adsorbed CH3CH2NHCH3 on Ni(111) was studied in optB88-vdW//rev-vdW-DF2 (remark: the same calculation in rev-vdW-DF2 missed its lab check on binding energies), where its adsorption Gibbs free energy ΔG_ads(T, p) at T = 200 °C and p = 10 Pa, harmonic approximation equals 0.04 eV, its adsorption Gibbs free energy ΔG_ads(T, p) at T = 300 °C and p = 10 Pa, harmonic approximation equals 0.31 eV and its adsorption Gibbs free energy ΔG_ads(T, p) at T = 400 °C and p = 10 Pa, harmonic approximation equals 0.57 eV.
Within HSE06, a substitutional Pt impurity at the Al site (Pt(Al)) in CuAu-I GaAlAs2 (ordered alloy) is found to have a nearest-neighbour Pt–As distance, charge state -2 of 2.42 Å and an off-centre displacement of the Pt atom at charge -2 of 0.08 Å.